monoclinic HfO2 in P21/c, interstitial Cu, net spin 1 μB at charge +2 and 0 μB at charge +1 by HSE06 hybrid DFT (remark: such energies were too low in their lab check) => classical (Franck-Condon) emission energy for radiative electron capture at charge +2 1.81 eV, vertical photoionization energy for electron emission from charge state +1 5.19 eV